Computed values

According to HSE06, Tl2MnPdBr6 (C2/m) has a highest Mn on-site moment magnitude within atom-centered spheres of 4.48 μB.
According to r²SCAN, Sc2Mg2Ag (I4/mmm) has an Im ε_inter at ħω = 3 eV of 11 and an Im ε_inter at ħω = 5 eV of 5.1.
According to r2SCAN+U+rVV10, MoO(PO4) (P4/n, No. 85) has a theoretical dE_g^dir/d ln V of 3.12 eV, a logarithmic volume derivative of the magnetic moment of 0.06 and an incompressibility K of 59.1 GPa.
At the r2SCAN+U+rVV10 level, CsTi2Cl7 (P2/c, No. 13) shows a ⟨V_Bader⟩(Cs) of 36.3 Å3, a ⟨V_Bader⟩(Ti) of 9.6 Å3 and a ⟨V_Bader⟩(Cl) of 29.0 Å3.
At the HSE06 level, CoC2N4H2 (Pnnm) shows a theoretical VBM–CBM gap of 3.33 eV.
According to r2SCAN+rVV10, RbSnGeTe3 (Cmcm, No. 63) has an EFG V_zz (Ge) of 4.89 ×10²¹ V/m², an asymmetry parameter η of the Ge EFG tensor of 0.17, a magnitude of C_Q(Ge) of 23.2 MHz and a max. NQR freq. (Ge) of 3.85 MHz.
According to r²SCAN, CaFeGe2 (P21/m) has a Fe–Ge nearest-neighbor distance of 2.34 Å and a Ca–Ge nearest-neighbor distance of 3.07 Å.
At the r2SCAN+rVV10 level, LiScUSe4 (Imma) shows an electron effective mass along [001] of 3.8 m_0, an electron effective mass along the b axis of 5.4 m_0 and a m_e* along a of 7.2 m_0.
At the r²SCAN level, Sc3IrSi3 (C2/m, No. 12) shows a partial DOS of Sc 3d states at E_F per eV and Sc atom of 0.63, a partial DOS of Ir 5d states at E_F per eV and Ir atom of 0.43 and a partial DOS of Si 3p states at E_F per eV and Si atom of 0.19.
According to r²SCAN, Hf2TaNi (P4/mmm, No. 123) has a DOS at E_F with SOC of 0.65 per eV per atom and a spin-orbit-corrected cohesive energy E_coh of 6.20 eV per atom.
At the r2SCAN+rVV10 level, C13H23ClO (P2_1, No. 4) shows a volume of 7.9 Å³ per atom.
At the r²SCAN level, Cr2MnFeN (P4/mmm, No. 123) shows an Im ε_inter at ħω = 3 eV of 15 and an Im ε_inter at ħω = 5 eV of 10.